First-principles data

Co2GaGe2 in P-3m1, slab: large by r²SCAN (remark: +2.25 eV on another face) -> r²SCAN adsorption energy difference ΔE_C − ΔE_CH3 2.73 eV